Computed values

IrO2 [P42/mnm], dissolved Sn, rich limits set by the pure elements or spontaneous vacancies, ignoring other compounds by PBEsol on r2SCAN geometries (remark: the same calculation in r2SCAN missed its lab check; this route is in doubt) => equilibrium E_a for Ir-vacancy-assisted diffusion from the ground-state site, Ir-rich 7.68 eV, equilibrium E_a for Ir-vacancy-assisted diffusion from the ground-state site, O-rich 5.02 eV
IrSi [#62], Y in solid solution, element-rich limits at μ_i = μ_i(pure element) or where a vacancy formation energy reaches zero, other compounds neglected by RPBE on r2SCAN geometries (remark: the same calculation in r2SCAN missed its lab check; this route is in doubt) => equilibrium E_a for Ir-vacancy-assisted diffusion from the ground-state site, Ir-rich 3.88 eV, equilibrium E_a for Ir-vacancy-assisted diffusion from the ground-state site, Si-rich 1.88 eV